r²SCAN+SOC predicts that Ba6Sn2PbGe3 (space group C2) (remark: doubtful: it includes the strain energy of another functional's geometry) has a formation energy referenced to the Amm2 phases of Ba2SnGe and Ba2PbGe of -0.066 meV per atom.